Computed values

Within LAK on r2SCAN geometries, an O atom (bonded to 1 Ga and 2 Zn; 3.63 Å from the defect) at interstitial H (charge -1; as a hydroxyl; nearest metals Ga at 2.4 Å, In at 2.4 Å, Zn at 2.4 Å, In at 2.7 Å and Ga at 3.4 Å) in a-InGaZnO₄ model prepared by cooling at 3 K/ps (remark: such values missed their lab check; a learned potential made the glass; metals trap two of the electrons, and in HSE06 such forms are almost never as stable as charge +1; includes a lasting rearrangement of the glass) is found to have a NQCC C_Q for ¹⁷O of 2.80 MHz.